First-principles data

Calculations on βII-FeLi₂O₄Si with r2SCAN+U and HSE06 (remark: signs depend on the cell's orientation) yield a piezoelectric stress coefficient (e15) of -0.24 C/m², a piezoelectric stress coefficient (e24) of -0.30 C/m², a piezoelectric stress coefficient (e31) of -0.52 C/m², a piezoelectric stress coefficient (e32) of -0.47 C/m² and a piezoelectric stress coefficient (e33) of 1.11 C/m².
Measurements on Te (P3121) find an electronic permittivity of 38 (along c, 298 K) and a size of the birefringence of 1.45 (single crystal). Measurements on Te (trigonal, P3121) find a refractive index of 4.8 (polycrystal, extrapolated to infinite wavelength). Calculations on Te in #148 with r2SCAN and r2SCAN+rVV10 yield an electronic permittivity of 31.7, an ionic permittivity of 20.1, a refractive index of 5.63, a birefringence of 2.229, a reflectance below the gap of 0.487 and an electronic polarisability of 7.53 Å³ per formula unit.
With r2SCAN+U, we obtain for Al₃FeO₈Sr₂ in #4 (calculated at 300 K) a lattice thermal conductivity (a) of 2.3 W/(m K), a lattice thermal conductivity (b) of 2.1 W/(m K) and a lattice thermal conductivity (c) of 2.2 W/(m K).
With DFT (r2SCAN), we obtain for Ba₃O₉Sn₂Ti in #164 (calculated at 600 K) a lattice thermal conductivity of 3.5 W/(m K), an isotopically pure lattice thermal conductivity of 3.5 W/(m K), a lattice thermal conductivity in 100 nm grains of 2.8 W/(m K), a lattice thermal diffusivity of 1.2 mm²/s, an isochoric heat capacity of 2.87 MJ/(m³ K) and a heat capacity weighted anharmonic linewidth percent of frequency of 5.3.
Calculations on CaZrN2 in R-3m with hybrid DFT (HSE06) yield an electronic permittivity of 7.53, a refractive index of 2.74, a birefringence of 0.278, a reflectance below the gap of 0.217 and an electronic polarisability of 8.69 Å³ per formula unit.
Calculations on PdPt₂Zn₃ in #123 with DFT (r2SCAN) yield a plasma energy (a) of 6.5 eV and a plasma energy (c) of 8.5 eV.
With DFT (r2SCAN), we obtain for Al₃CrMg₂S₈ in #166 (calculated at 600 K) a median free path (heat carriers) of 37 nm, a median speed (heat carriers) of 3.9 km/s and a median lifetime (heat carriers) of 7.4 ps.
With DFT (r2SCAN), we obtain for Al2GeO4 in Ama2 a nearest neighbours (Al–O) of 1.70 Å and a nearest neighbours (Ge–O) of 1.92 Å.
Calculations on RhS₆V₃ in #2 with r2SCAN+U and PBEsol+U yield a static dielectric constant of 28.9.
With DFT (r2SCAN), we obtain for Ca₃N₃Nb in #63 (calculated at 300 K) a lattice thermal conductivity (a) of 5.4 W/(m K), a lattice thermal conductivity (b) of 6.4 W/(m K) and a lattice thermal conductivity (c) of 7.4 W/(m K).
With r2SCAN and HSE06, we obtain for Cu₃O₈P₂ in #2 an electronic permittivity of 3.31, an ionic permittivity of 4.24, a refractive index of 1.82, a birefringence of 0.161, a reflectance below the gap of 0.084 and an electronic polarisability of 14.8 Å³ per formula unit.
Calculations on Hg3CdS4 in I-42m with r2SCAN+rVV10 (remark: may be too low, without LO-TO splitting) yield a highest phonon frequency of 297 cm-1.
Calculations on columbite MnNb₂O₆ (calculated at 300 K) with r2SCAN+U yield a frequency below which heat is carried in 100 nm grains (50%) of 84 cm-1 and a frequency below which heat is carried in 100 nm grains (90%) of 233 cm-1.
Calculations on HfPd₄Sb₄Zr₂ in #121 with DFT (r2SCAN) yield a rms displacement along one axis at 298 K (Hf) of 0.071 Å, a rms displacement along one axis at 298 K (Zr) of 0.071 Å, a rms displacement along one axis at 298 K (Pd) of 0.078 Å and a rms displacement along one axis at 298 K (Sb) of 0.076 Å.
With HSE06 with spin–orbit coupling, we obtain for mobile electrons in tetragonal CsN₃ a Seebeck coefficient at 600 K (doping 1e+18 per cm³) of -699 μV/K, a Seebeck coefficient at 600 K (doping 1e+19 per cm³) of -501 μV/K, a Seebeck coefficient at 600 K (doping 1e+20 per cm³) of -306 μV/K and a Seebeck coefficient at 600 K (doping 1e+21 per cm³) of -128 μV/K.
With DFT (r2SCAN), we obtain for Dy2FeC4 in Ibam a volume of 12.8 Å³ per atom.
Calculations on BaGa2O4 in Cmc21 with DFT (r2SCAN) yield an isochoric specific heat at 298 K of 0.400 J/(g K).
Calculations on La₂O₅Sn in #62 with hybrid DFT (HSE06) yield an electronic permittivity of 3.90, a refractive index of 1.97, a birefringence of 0.025, a reflectance below the gap of 0.107 and an electronic polarisability of 14.5 Å³ per formula unit.
With HSE06 with spin–orbit coupling, we obtain for mobile electrons in AuNbO₈P₂ in #12 a highest power factor over relaxation time (with a coefficient of at least 100 microvolt per K, 300 K) of 6.3 ×10¹⁰ W/(m K² s).
With DFT (r2SCAN), we obtain for Ga₇InO₁₂ in #2 a mean phonon frequency (In) of 181 cm-1, a mean phonon frequency (Ga) of 244 cm-1 and a mean phonon frequency (O) of 484 cm-1.
With r2SCAN with spin–orbit coupling, we obtain for Br₁₂CoSc₇ in #148 (remark: The undoped crystal's own electrons and holes change the coefficient by 10 μV/K or more up to 10¹⁹ per cm³ at 300 K, up to 10²¹ at 600 K and up to 10²¹ at 900 K, and the second set's often at heavier doping and lower temperature too. Those values hang on the gap, and on giving electrons and holes the same relaxation time. r2SCAN usually makes a gap too narrow. HSE06 gives these bands a gap of 0.64 eV) a undoped Seebeck coefficient (a, 300 K) of 275 μV/K, a undoped Seebeck coefficient (a, 600 K) of 204 μV/K, a undoped Seebeck coefficient (a, 900 K) of 175 μV/K, a undoped Seebeck coefficient (c, 300 K) of 136 μV/K, a undoped Seebeck coefficient (c, 600 K) of 87 μV/K and a undoped Seebeck coefficient (c, 900 K) of 58 μV/K.
Calculations on NSn₃Zr₅ in #193 with DFT (r2SCAN) yield a superconducting gap of 0.082 meV, a London penetration depth of 95 nm, a coherence length of 550 nm, a Sommerfeld coefficient with phonon enhancement of 16 mJ/(K² mol of formula units), a states of both spins at Fermi level of 0.51 per eV per atom and a plasma energy of 2.5 eV.
Calculations on La2(SO4)3 in C2/c with DFT (r2SCAN) yield a strongest infrared line of 1058 cm-1, a strongest infrared line's intensity of 1997 km/mol, a total infrared intensity of 13523 km/mol and a highest polar longitudinal frequency of 1309 cm-1.
Calculations on mobile electrons in As₂LaO₂YZn₂ in #99 with HSE06 with spin–orbit coupling yield a highest power factor over relaxation time (300 K) of 12 ×10¹⁰ W/(m K² s), a highest power factor over relaxation time (600 K) of 37 ×10¹⁰ W/(m K² s) and a highest power factor over relaxation time (900 K) of 67 ×10¹⁰ W/(m K² s).